Simulation summary

At the PBEsol level, Mg diffusion along the coincidence interface of Mo(110) with Ti-terminated TiN(111) (matched at 14:13 surface cells, rotated by 0.8°, TiN strained by 0.2% and -2.7%) (remark: the same calculation in r2SCAN missed its lab check; an idealized interface) shows a migration energy of the Mg–vacancy pair on Mo sites along [-111] of 1.59 eV, a migration energy of the Mg–vacancy pair on Mo sites along [1-12] of 1.59 eV, a Mg interstitial(cy) migration barrier along [-111] of 0.68 eV and a Mg interstitial(cy) migration barrier along [1-12] of 0.68 eV.